First-principles data

r2SCAN run on V_O defect in the interface region of a-SiO₂ on a-InGaZnO₄, interface model 2, distance from interface 1 into the amorphous SiO₂: 0.4 Å (remark: one site in one model; includes a wider rearrangement of the stack; the same calculation in HSE06 missed its lab check) finished: +2/0 CTL referenced to the VBM of amorphous InGaZnO₄ = 0.74 eV
r2SCAN run on O vacancy with added NH near the interface of amorphous Al₂O₃ on amorphous InGaZnO₄, distance from interface 1 into the amorphous InGaZnO₄: 6.4 Å (remark: one site in one model; a metastable level in HSE06; the glass itself may hold the carrier; the same calculation in HSE06 missed its lab check) finished: +1/0 CTL referenced to the VBM of amorphous InGaZnO₄ = 0.50 eV
HISS run on W on Ga's site near the interface of amorphous HfO2 on amorphous InGaZnO4, 2.8 Å into the amorphous InGaZnO4 from interface 1 (remark: one site in one model; the glass itself may hold the carrier; the same calculation in HSE06 missed its lab check) finished: +3/+1 CTL referenced to the VBM of amorphous InGaZnO₄ = 3.25 eV